According to PBEsol, Al4BaNNaO6 [Pna21] has a total magnetic moment per atom of 0.00 Bohr magnetons per atom.